First-principles data

Crystal & Space group & Case & Functional & Remark & Result \\
\hline
wurtzite gallium nitride & P6$_{3}$mc & nearest-neighbor $\mathrm{Sn_{Ga}}$–$\mathrm{Li_{Ga}}$ pair, charge -1, Cs symmetry, local vibrational mode: the 7th highest of 9, in a phonon gap & r2SCAN & - & fraction of the mode's kinetic energy localized on the defect's Li atom 0.31; normalized kinetic energy distribution (KED) weight in the mode for a neighboring N atom 2.04 Å away from the defect's Li 0.15; kinetic energy distribution (KED) fraction for the more strongly contributing of 2 N atoms located 2.00 Å from the defect Li 0.11; proportion of the vibrational mode's kinetic energy carried by an N neighbour 2.00 Å away from the Li of the defect (lesser share of 2 such neighbours) 0.09; normalized kinetic energy distribution (KED) weight in the mode for a neighboring N atom 2.03 Å away from the defect's Li 0.03; polar angle θ of the displacement relative to c (defect Li) 69 degrees \\
cubic indium phosphide & F-43m & nearest-neighbor $\mathrm{P_{In}}$–$\mathrm{Mg_{In}}$ pair, charge 0, C1 symmetry, local vibrational mode: the 10th highest of 12 found about its light atoms, in a phonon gap & r2SCAN & further local modes may be missing & mode kinetic energy fraction on the 3rd-largest contributor of 3 nearby In atoms 0.06; fraction of the mode's kinetic energy on one P atom 2.61 Å from the defect P atom 0.04; angle between ⟨110⟩ and the displacement of the defect Mg atom 19 degrees \\